Task: estimate the PBE+D3(BJ) result for HfTiI8 (P2) (remark: doubtful).
Answer: CBM effective mass 2.21 m_0

Q: What does r2SCAN give for MgZn2Se3 (Imm2, No. 44) (+3% uniaxial strain along [001])?
A: The CBM effective mass is 0.16 m_0.

Q: What does PBEsol give for Cs2AgTaS4 (Fddd, No. 70) (remark: doubtful)?
A: The CBM effective mass is 2.46 m_0.

Task: estimate the PBE result for FeGa3 (iron trigallide) (P42/mnm, No. 136) (+1% biaxial strain in the (001) plane) (remark: doubtful).
Answer: CBM effective mass 1.03 m_0